First-principles data

the reaction CN* → C* + N* on Mo(110) precovered with 10.7 O per nm², 1.12 nm² cell / r2SCAN+rVV10//rev-vdW-DF2 (remark: the same calculation in rev-vdW-DF2 missed its lab check on clean surfaces' barriers; the layer rearranges into a higher form than its reference, and a lower one may exist; the layer has a lower arrangement that the search missed; the barrier may be far too high, as the path may not begin at the reactant's lowest pose; the surface itself rearranges) / reverse activation barrier from the separately adsorbed products: 2.59 eV
surface reaction RuO2_ads → RuO_ads + O_ads on Ru(0001) with 3.9 × 10¹⁴ cm⁻² of preadsorbed C, A = 1.02 nm² / RPBE//rev-vdW-DF2 (remark: the layer rearranges into a higher form than its reference, and a lower one may exist; the search may have missed a lower arrangement of the layer) / reverse activation barrier from the separately adsorbed products: 0.45 eV